Compound & Symmetry & Theory & Lowest zone-center optical phonon frequency (negative if imaginary) [cm⁻¹] \\
\hline
Co2Cu4NiPt & P3m1 & DFT-PBEsol & 38.02 \\
AgCo3Cu3 & R3m & PET-OMat-S (machine-learned potential) & 41.51 \\
Nb2Ru5Ti3 & P2/m & PET-OMAD-S (machine-learned potential) & 100.3 \\
In5Ir2 & C2/c & DFT-PBEsol & 50.46 \\